According to r²SCAN+D3(BJ), Sc$_4$Ge$_2$Br$_3$Cl (Cm, No. 8) has an average distance from the Sc site to its 6 nearest neighbors of 2.716 Å.

According to r²SCAN+rVV10, Sc$_3$BiSeTe$_5$ (Cm, No. 8) has an average distance from the Sc site to its 6 nearest neighbors of 2.905 Å.